DFT results

Compound	System	Method	Remark	Binding energy of the reactant to the surface (negative if bound) [eV]	Energy change on forming the product from the separated reactants [eV]
(110)-oriented silicon in which every top surface atom carries one H atom	etch step (*Si)(*SiH)2SiF + HF(g) → (*SiH)2SiF2 + *SiH (HF breaking the Si-Si back bond), simulation cell of 1.25 nm²	HSE06-D3(BJ)//r2SCAN+rVV10 with a ωB97M-V cluster correction	not checked against measurements	-0.26	-1.01